Task: estimate the GGA-PBEsol result for calcium lead phosphide (CaPbP) (P-6m2, hexagonal).
Answer: density of states within about 0.2 eV of the Fermi energy 0.424 states/eV per atom, average Fermi velocity 6.250 10⁵ m/s, C11 49.55 GPa, C12 117.5 GPa, C13 10.94 GPa and C33 61.54 GPa